| Crystal | Space group | Case | Method | Electron band mass [m_e] |
|---|---|---|---|---|
| SrZrO3 | Cm | on the lattice of CaZrO3 | GLLB-SC | 1.46 |